Computed values

DFT-PBEsol predicts that hexagonal TaGaC₂ [P6₃mc] has a lowest Γ-point phonon frequency excluding acoustic modes (imaginary reported as negative) of 67.89 1/cm.
GFN1-xTB (tight binding) gives trigonal SiGe [P3m1] (+2% biaxial strain in the (0001) plane) a lowest Γ-point phonon frequency excluding acoustic modes (imaginary reported as negative) of 50.46 1/cm.
DFT-PBE gives tetragonal SnZnPt₆ [P4/mmm] a lowest Γ-point phonon frequency excluding acoustic modes (imaginary reported as negative) of 49.60 1/cm.
MACE-MPA-0+D3(BJ) (machine-learned potential) gives AlB3N3P [Cm] a lowest Γ-point phonon frequency excluding acoustic modes (imaginary reported as negative) of 89.21 1/cm.